2H-MoS₂ by r²SCAN+rVV10 => formation energy from the elements -1.00 eV per atom [lab value: formation enthalpy -276 kJ/mol]
CuMn₂AlO₆ (Ibca) by r²SCAN+U => formation energy from the elements -2.03 eV per atom